Calculated properties

Sc single atom on pristine 1T-phase HfSe2 monolayer, free-standing by r²SCAN+rVV10 (remark: this method missed its lab check; may not be converged) → E_b at the lowest-energy site, relative to the free atom (positive = bound) 3.95 eV, transition-state energy for penetration relative to the free atom -1.31 eV, E_f at the lowest-energy site (μ_Sc = bulk Sc) 0.25 eV, E_f of the penetration transition state (μ_Sc = bulk Sc) 2.89 eV
elemental ruthenium (Ru) (space group P63/mmc, #194), Ti-F complex (substitutional Ti and off-center substitutional F on two Ru sites), 96-site cell, d_pair = 3.58 Å, site-to-site distance 4.27 Å, 3 host neighbors in common, CN(F–Ru) = 3 by PBEsol on rescaled r²SCAN geometries (remark: the same calculation in r2SCAN missed its lab check on indium's pairs in Cu and Ag; may include binding to the vacancy beside F; the interaction reaches far, so further shells and periodic images may matter) → E_bind (> 0 attractive, < 0 repulsive) -0.149 eV
single Re atom on freestanding 1T-ZrS2 monolayer with one S vacancy in the top S layer by HSE06+rVV10 on r²SCAN+rVV10 geometries (remark: the same calculation in r2SCAN+rVV10 missed its lab check) → E_b at the lowest-energy site, relative to the free atom (positive = bound) 5.04 eV, transition-state energy for penetration relative to the free atom -2.79 eV, energy at the most stable site relative to an adatom on the pristine sheet -1.01 eV, relative energy of the pass-through transition state (zero: adatom on pristine sheet) 1.23 eV
molybdenum (Mo) (space group Im-3m, #229), Cl_Mo-N_i pair, 108-site cell, 3.79 Å separation, no common host neighbours, N with 6 Mo neighbours by RPBE on rescaled r²SCAN geometries (remark: not checked against measurements; the interaction reaches far, so further shells and periodic images may matter) → E_bind (> 0 attractive, < 0 repulsive) 0.272 eV